DFT results

| Formula | Space group | System | Method | Result |
|---|---|---|---|---|
| Ti3Ir2NiZn3 | #189 | - | PBEsol | Voigt–Reuss–Hill shear modulus 59.46 GPa; aggregate Young's modulus Y (VRH) 160.3 GPa; stiffness matrix element C11 267.9 GPa; stiffness matrix element C12 155.4 GPa; stiffness matrix element C13 130.6 GPa; stiffness matrix element C33 224.8 GPa |
| Cd2Hg2SeTe3 | #156 | - | PBEsol | lowest zone-center optical phonon frequency (negative if imaginary) 18.95 cm^-1 |
| CuAlSn2O6 | #146 | at 16 gigapascals | HSEsol | atomic volume 9.8 Å3/atom |
| Ba3LaO4 | #12 | -3% (001) biaxial strain | HISS | atomic volume 18.9 Å3/atom |